Simulation summary

Q: What does optB88-vdW//r2SCAN+rVV10 give for the reaction [C2H3O2]* + WCl5 → Cl* + [C2H3O2]WCl4 at a full inhibitor layer of acetic acid (bound by AcOH + OH* → C2H3O2* + H2O; 3.4 per nm²), less one molecule per cell, on amorphous SiO2 surface bearing 4.1 OH groups per nm² (supercell area of 1.45 nm²) (remark: not checked against measurements; an unconfirmed saddle; one patch of a glass that a learned potential made; the slab has a lower form)?
A: The transition-state energy (relative to the separated reactants) is 0.32 eV and the activation barrier (from the adsorbed state) is 1.61 eV.